First-principles data

Compound & Space group & System & Theory & Remark & Result \\
\hline
an S vacancy with added 2 F near the interface of amorphous HfO2 on monolayer WS2 & - & 1.5 Å into the monolayer WS2 from interface 1 & HSE06+D3(BJ) & one site in one model; this method missed its lab check & isotropic 183W hyperfine splitting constant of the atom bearing the most spin density, in the -1 charge state 23.1 MHz \\
Hf(NH)Cl₂* → HfCl₂* + NH* on Hf/N-terminated HfN(100) & - & - & RPBE//rev-vdW-DF2 & this method puts whole depositions too far uphill & ΔE of reaction with adsorbates at infinite separation 1.22 eV \\
monoclinic HfO2 & P21/c & Ca on Hf's site next to S on O's site, charge +2, on the O site with 3 Hf at 2.04 to 2.14 Å & r²SCAN & such values missed their lab check, which had only other elements & initial-state ΔBE(Hf 4f) vs. defect-free crystal (single atom at r = 2.7 Å from defect center) 0.57 eV; initial-state ΔBE(Hf 4f) vs. defect-free crystal (single atom at r = 3.3 Å from defect center) 0.41 eV; initial-state ΔBE(Hf 4f) vs. defect-free crystal (single atom at r = 3.4 Å from defect center) 0.46 eV; initial-state ΔBE(Hf 4f) vs. defect-free crystal (single atom at r = 3.8 Å from defect center) 0.62 eV \\
aqueous-phase oxidation of SiH₂(OH)-GeH₃ at its Si-Ge bond by a peracetic acid/HF mixture (SiGe cluster model) & - & 3 further explicit waters, etchant at 1 mol/L, its parts already together, a second alternative to the lowest path found, multistep oxidation & r²SCAN-D4/SMD//B3LYP-D4 & this method missed its lab check; ωB97M-V's barriers for Ge and SiGe are far above those from measured etch rates & Gibbs energy of activation at 25 °C taken as the largest increase from the reactants or any preceding minimum 53.4 kJ/mol \\
a-InGaZnO (In:Ga:Zn = 3:2:1) & - & O atom (neighbours Ga at 1.85 Å (which has 4 O), Zn at 1.94 Å (4 O), In at 2.24 Å (5 O); 2.51 Å from the defect) at an O vacancy with one H 2.8 Å away (charge -1; as H on metal; the missing O was bonded to 4 In; the metals nearest to the vacant site are In at 1.7 Å, In at 2.0 Å, In at 2.2 Å, In at 2.4 Å and Ga at 3.4 Å) & r²SCAN & not checked against measurements; a learned potential made the glass; it may ionize in a larger cell; metals trap two of the electrons, and in HSE06 such forms are almost never as stable as charge +1; without the cell's charged background, about 0.2 eV higher per unit of positive charge; with the core hole its sign may differ & O 1s XPS binding energy shift (initial-state approximation) referenced to the mean of all O sites in the defect-free film -0.35 eV; initial-state oxygen 1s core-electron binding energy minus that of the same atom without the defect -0.71 eV \\
a-InGaZnO (In:Ga:Zn = 4:1:1) & - & O atom (neighbours Zn at 1.95 Å (which has 5 O), In at 2.17 Å (5 O), In at 2.20 Å (5 O), In at 2.29 Å (7 O); 2.58 Å from the defect) at interstitial H (charge -1; as H on metal; nearest metals Zn at 1.7 Å, In at 1.9 Å, In at 3.1 Å, Zn at 3.2 Å and In at 3.2 Å) & HSE06 on r²SCAN geometries & such values missed their lab check; a learned potential made the glass; usually not the lowest form at this charge & C_Q(¹⁷O) 1.85 MHz; quadrupole asymmetry parameter η 0.70 \\
amorphous In-Ga-O with In:Ga = 1:1 & - & O atom (bonded to 3 In and 1 Ga; 3.70 Å from the defect) at an O vacancy (charge 0; the missing O was bonded to 3 In and 1 Ga; nearest metals In at 1.6 Å, In at 2.0 Å, Ga at 2.4 Å, In at 2.4 Å and In at 3.7 Å) & r²SCAN & not checked against measurements; a learned potential made the glass; with the core hole its sign may differ & O 1s XPS binding energy shift (initial-state approximation) referenced to the mean of all O sites in the defect-free film 0.19 eV; initial-state oxygen 1s core-electron binding energy minus that of the same atom without the defect -0.17 eV \\
SiI₃CH₃* → SiI₂CH₃* + I* on the Si/Ti-terminated C54-TiSi₂(131) surface (lattice parameters a < b < c) & - & - & r²SCAN+rVV10//rev-vdW-DF2 & not checked against measurements; an adsorbate has partly split & ΔE of reaction with adsorbates at infinite separation -1.27 eV \\